With SCAN, we obtain for In7AlP8 (P-42m) an electron band mass of 0.09 m₀.
With r2SCAN+D4, we obtain for AgHF₂ (R-3m, rhombohedral) an electron band mass of 0.57 m₀.
Calculations on KBiZr2O6 (Fm-3m) with GGA-PBE (remark: doubtful) yield an electron band mass of 0.26 m₀.
With GGA-PBE, we obtain for a sheet of Bi₂S₃ an electron band mass of 0.15 m₀.
With rSCAN, we obtain for NaO3Cl (P21/m) an electron band mass of 2.21 m₀.
With revPBE, we obtain for BC₂P (Pmm2, orthorhombic) an electron band mass of 0.48 m₀.
Calculations on Na5AgF6 (P2/m) (+0.8% uniaxial strain along [100]) with GGA-PBE yield an electron band mass of 0.70 m₀.
With WC, we obtain for PbSrTi2O6 (P4mm) (remark: doubtful) an electron band mass of 0.60 m₀.